DFT results

Si(111) with one Cl bonded to every outermost Si atom, etch step (*Si)2SiCl2 + HCl(g) → (*Si)SiCl3 + *SiH (HCl breaking the Si-Si back bond; once the site has reacted with 1 HCl), 1.15 nm² cell; transition-state theory on ωB97M-V//r²SCAN+rVV10 with a CCSD(T) cluster correction (remark: r2SCAN+rVV10 missed its lab check on barriers; includes the strain of a crowded layer); log10 of the rate per empty site in s⁻¹ for gas-phase reactant at 1 Torr crossing the barrier at 25 °C -46.2; log10 of the rate per empty site in s⁻¹ for gas-phase reactant at 1 Torr crossing the barrier at 250 °C -25.1; log10 of the rate per empty site in s⁻¹ for gas-phase reactant at 1 Torr crossing the barrier at 600 °C -13.7; log10 of the first-order rate constant in s⁻¹ for reaction of the adsorbed reactant at 25 °C -39.8